| compound | space group | system | functional | remark | result |
|---|---|---|---|---|---|
| GeCr2SiSe6 | - | neutral missing Cr atom (VCr) in a sheet, 30-site supercell, all Δμ = 0 relative to the elemental phases | r²SCAN+rVV10 | doubtful: it includes the strain energy of another functional's geometry | ΔEf 4.48 eV |
| orthorhombic CsNa2BO3 | Pmmn | - | DFT (PBE) | - | one-third of the trace of the high-frequency dielectric tensor 2.844; n_avg (long-wavelength limit, mean over directions) 1.687 |